Formula  Space group  Case  Theory  Calculated bandgap energy [eV]
rhombohedral Na3Ag3SbAs  #160  -  RS-DDH+SOC  0.54
cubic NbCo2Zn  #225  +2.4% biaxial strain in the (001) plane  LDA  0.00
K2ScInO4  P2/m  on the lattice of K2TlInO4  DD-RSH-CAM+SOC  5.45
PdSiTe  F-43m  -  PBEsol  0.00
cubic Cs2KAlCl6  #225  -  HSE06  6.10
rhombohedral iridium(III) fluoride  #167  -  DD-r2SCANH  3.15
tetragonal Ta5Fe  #123  +2.4% biaxial strain in the (100) plane  mBEEF  0.00
CoZnSn2O6  R3  -  PBEsol+DMFT  1.81